Formula  Space group  System  expt.  Method  Result
beta-SiC  -  -  smallest direct gap = 6.0 eV (3C, 298 K)  HSE06  calculated smallest direct gap 5.755 eV
ordered Mg₀.₂₅Cd₀.₅Zn₀.₂₅S  Pmm2  -  -  DD-r2SCANH  calculated smallest direct gap 3.493 eV
Zn₆PbS₆Se  R3m  -  -  HSE06  calculated smallest direct gap 1.693 eV; hole mass (harmonic mean over directions) 0.416 m_e
B1 ZnO  -  -0.75% biaxial strain in the (110) plane  unstrained ZnO (wurtzite, P63mc): band gap = 3.2 eV  HSE06  calculated smallest direct gap 3.741 eV
CsRb₂InBr₃Cl  Pm  -1.6% biaxial strain in the (001) plane  -  HSE06  calculated smallest direct gap 4.212 eV
Sr2BeN2  I4/mmm  -  -  TASK  calculated smallest direct gap 2.390 eV
chalcopyrite ZnSiP₂  I4̄2d  +0.5% biaxial strain in the (001) plane  unstrained ZnSiP2 (chalcopyrite, I-42d): smallest direct gap = 2.98 eV (A transition, pseudodirect material)  LAK  calculated smallest direct gap 1.877 eV
Ba3NiO4  I4/mmm  on the lattice of Ba3PtO4  -  HSE06  calculated smallest direct gap 3.690 eV